MnCrBr4 (space group Fdd2); a test of r2SCAN+U+rVV10's magnetic order (no splitting calculated); HSE06-calculated average altermagnetic (AM) splitting of opposite-spin bands 0.000 eV
Mn2FeF6 (space group P42/mnm, tetragonal); a study of an altermagnet's splitting in HSE06 (with r2SCAN+U's k-mesh correction) (remark: from a coarse k-mesh); HSE06-calculated average altermagnetic (AM) splitting of opposite-spin bands 0.021 eV
chromium phosphate (space group Imma, orthorhombic); a test of r2SCAN+U's magnetic order (no splitting calculated); HSE06-calculated average altermagnetic (AM) splitting of opposite-spin bands 0.000 eV
CaCrF5 (space group C2/c, monoclinic); a study of an altermagnet's splitting in HSE06 (with r2SCAN+U's k-mesh correction); HSE06-calculated average altermagnetic (AM) splitting of opposite-spin bands 0.015 eV
Cu9O2(PO4)4(OH)2 (space group P-1, triclinic); a test of r2SCAN's magnetic order (no splitting calculated); HSE06-calculated average altermagnetic (AM) splitting of opposite-spin bands 0.000 eV
Fe2O3 (space group Cc); a test of r2SCAN+U's magnetic order (no splitting calculated); HSE06-calculated average altermagnetic (AM) splitting of opposite-spin bands 0.000 eV
cobalt metaborate (space group C2/c, monoclinic); a test of r2SCAN+U's magnetic order (no splitting calculated); HSE06-calculated average altermagnetic (AM) splitting of opposite-spin bands 0.000 eV
Ni4CrCl10 (space group Pnnm, orthorhombic); a study of an altermagnet's splitting in HSE06 (with r2SCAN+U+rVV10's k-mesh correction) (remark: from a coarse k-mesh); HSE06-calculated average altermagnetic (AM) splitting of opposite-spin bands 0.110 eV